Computed values

alpha-Al2O3, complex formed by a C-on-Al substitution and a Zn-on-Al substitution, charge -1, spin 1/2, about C1 symmetry, nucleus: Zn with 6 O at 1.92 to 2.20 Å, part of the defect, 2.84 Å from the atom with the most spin by r2SCAN on HSE06 geometries (remark: the isotropic part lacks core polarization) => a_iso(⁶⁷Zn) 1.74 MHz, ⁶⁷Zn anisotropic hyperfine constant b (A∥ = a + 2b) 0.30 MHz